Simulation summary

V-substituted SnO2 (P42/mnm, Sn-site dopant fraction x = 4.17%, N_V = 1.1×10²¹ cm⁻³), periodically doped with neutral impurities, r2SCAN cell parameters from before doping, excluding SOC
functional: LAK on r2SCAN geometries
remark: not checked against measurements
mean energy of the second-lowest majority-spin V d level in the conduction band (above the valence band edge): 4.13 eV
bottom of the second-lowest majority-spin V d level in the conduction band (above the valence band edge): 3.83 eV
top of the second-lowest majority-spin V d level in the conduction band (above the valence band edge): 4.35 eV
filling of the second-lowest majority-spin V d level in the conduction band: 0.0 %
share on V of the second-lowest majority-spin V d level in the conduction band: 53 %

hydroxylated hexagonal La2O3(0001), with 10.0 OH per nm², reaction O-H* + Zr(NEtMe)4 → O-Zr(NEtMe)3* + HNEtMe (first ligand exchange), 1.20 nm² cell
functional: transition-state theory on rev-vdW-DF2//r2SCAN+rVV10
remark: r2SCAN+rVV10 missed its lab check on barriers; crowded by its periodic images
log10 of the rate constant of crossing the barrier in s⁻¹ (from the adsorbed state, 100 °C): 11.4
log10 of the rate constant of crossing the barrier in s⁻¹ (from the adsorbed state, 200 °C): 11.7
log10 of the rate constant of crossing the barrier in s⁻¹ (from the adsorbed state, 300 °C): 11.9
log10 of the rate constant of crossing the barrier in s⁻¹ (from the adsorbed state, 400 °C): 12.0

amorphous In-Ga-Zn oxide (In:Ga:Zn = 1:4:1), In atom (bonded to 5 O; to 6 O without the defect; 2.77 Å from the defect) at an O vacancy (charge +2; the missing O was bonded to 1 In, 1 Ga and 1 Zn; nearest metals Ga at 2.0 Å, Zn at 2.3 Å, In at 2.8 Å, Ga at 3.1 Å and Zn at 3.1 Å)
functional: LAK on r2SCAN geometries
remark: such values missed their lab check, which had only other elements; a learned potential made the glass; includes a lasting rearrangement of the glass
quadrupole coupling C_Q of ¹¹⁵In: 143 MHz

c-BN, boron on the nitrogen site (BN), spin magnetic moments of 1 and 2 μB in charge states +1 and 0, respectively
functional: DFT (r2SCAN)
remark: the spin is unsure; such energies were too low in their lab check
vertical emission energy if radiative (electron capture at charge +1): 3.11 eV
vertical photoionization energy (electron release from charge 0): 4.83 eV
vertical emission energy if radiative (hole capture at charge 0): 0.17 eV
vertical photoionization energy (hole release from charge +1): 1.88 eV

reaction in water with reactants H3PO4 and AlCl2(PH2)(H2O) and products P(O)(OH)2(OAlCl2(H2O)) and PH3, in pure water, 1 M undissociated molecules, continuum solvation only
functional: ωB97M-V/C-PCM//B3LYP-D4
remark: checked against only a few measurements
Gibbs energy of reaction at 25 °C: -128.5 kJ/mol

amorphous 3:2:1 indium-gallium-zinc oxide, O atom (bonded to 2 In, 1 Ga and 1 Zn; 2.56 Å from the defect) at an O vacancy (charge +2; the missing O was bonded to 2 In and 1 Ga; nearest metals Ga at 2.3 Å, In at 2.5 Å, In at 2.6 Å, Zn at 2.9 Å and In at 3.1 Å)
functional: LAK on r2SCAN geometries
remark: such values missed their lab check; a learned potential made the glass
quadrupole coupling C_Q of ¹⁷O: -1.62 MHz

NH/TiN(111) (1 ML, bulk-continuation N sites), O atom (bonded to H, and to Ti of the surface) of intact adsorbed OH, at a coverage of 1.08/nm²
functional: PBEsol ΔSCF on r2SCAN+rVV10 geometries
remark: its lab check passed, but had no case like this; an idealized termination; a bond of the surface opens
core-level O 1s binding energy (from the Fermi level, calibrated to one measured line): 532.34 eV

(-111)-oriented HfF4 surface, ligand transfer F* + HCl → Cl* + HF, which hands Cl to a top Hf atom (originally bonded to 6 F), in-plane supercell area: 1.78 nm2
functional: HSE06-D3(BJ)//r2SCAN+rVV10
remark: not checked against measurements
energy of the most strongly bound state found (relative to the separated reactants): -0.54 eV
reaction energy (from the most strongly bound state found to the separated products): 0.68 eV

gaseous SnHI, name: hydridoiodotin
functional: G0W0@ωB97X-D3(BJ)//ωB97X-D3(BJ)
binding energy of occupied level 1 (counted from the highest, with levels of like energy grouped): 8.8 eV

a single Ru adatom at a B step (with a triangular microfacet) of Au(111)
functional: r2SCAN+rVV10
remark: the adatom is metastable, as it's lower once it enters or rearranges the surface
energy at the step's foot relative to the terrace: -1.019 eV

unsupported 8-cation-layer Hf0.5Zr0.5O2 (011) slab cleaved from the monoclinic P21/c phase, alternating Hf and Zr planes, 1 NH3 adsorbed per 38 Å² cell on each surface
functional: r2SCAN+rVV10
remark: not checked against measurements; sensitive to the arrangement of H
mean bond length of NH2 bound to 2 cations (at the face with the higher vacuum level): 2.29 Å
mean Bader charge of NH2 bound to 2 cations (at the face with the higher vacuum level): -0.60 e
mean bond length of O bound to 3 cations (at the face with the higher vacuum level): 2.11 Å
mean Bader charge of O bound to 3 cations (at the face with the higher vacuum level): -1.32 e
mean bond length of OH bound to 1 cation (at the face with the higher vacuum level): 1.95 Å
mean Bader charge of OH bound to 1 cation (at the face with the higher vacuum level): -0.66 e

reaction Ni(Me-amd)2* → Ni(CH3NC(CH3)NCH2)(Me-amd)* + H* on Al/Ni-terminated NiAl(110) precovered with 5.5 C2H5 per nm², 1.64 nm² cell, Me-amd: N,N'-dimethylacetamidinate
functional: rev-vdW-DF2
remark: this method missed its lab check on clean surfaces' barriers; the barrier may be far too high, as the path may not begin at the reactant's lowest pose; counts from the reactant's rearranged layer; the top may be too high, as its layer is in a higher form than the reactant's; the search may have missed a lower arrangement of the layer; getting through the layer probably has a higher barrier
energy of the transition state relative to the gas-phase reactant: 0.98 eV

amorphous Ga-Zn mixed oxide with a molar Ga-to-Zn ratio of 1:1, O atom (bonded to 2 Ga and 1 Zn; 3.30 Å from the defect) at interstitial H (charge +1; as a hydroxyl; nearest metals Zn at 2.3 Å, Ga at 2.3 Å, Zn at 2.4 Å, Ga at 2.6 Å and Ga at 2.6 Å)
functional: DFT (r2SCAN)
remark: not checked against measurements; a learned potential made the glass; without the cell's charged background, about 0.2 eV higher per unit of positive charge; with the core hole its sign may differ
initial-state O 1s binding-energy shift (relative to its element's mean in the defect-free film): -0.33 eV
initial-state O 1s binding-energy shift (relative to the same atom without the defect): 0.12 eV

(001) superlattice composed of the perovskites SrTiO3 and SrHfO3, alternating 2 and 2 cation planes, zero stress
functional: DFT (LDA)
remark: not checked against measurements
energy relative to 0.5 perovskite SrTiO3 + 0.5 perovskite SrHfO3: 61.1 meV per formula unit

F diffusion along the Σ3(112)[1-10] symmetric tilt GB in fcc Al
functional: DFT-PBEsol
remark: the same calculation in r2SCAN missed its lab check
activation energy including any defect formation (along [1-10]): 0.18 eV
activation energy including any defect formation (along [11-1]): 0.64 eV
activation energy in the easiest direction minus the bulk's: -0.46 eV
activation energy in the easiest direction minus the bulk's, plus the segregation energy: -0.95 eV

the second transition state in the aqueous cleavage of the Si-O bond of Si(CH3)(OH)2-OSiH3 (a cluster model of a low-k organosilicate) by H3PO4, 6 further explicit waters, etchant at 1 mol/L, associative path; at this point: Si-O breaks
functional: ωB97M-V/SMD//B3LYP-D4
Si-O Wiberg bond order (bond to the leaving group): 0.19
intrinsic atomic orbital charge on the central Si: 1.80 e
intrinsic atomic orbital charge on the leaving O: -0.87 e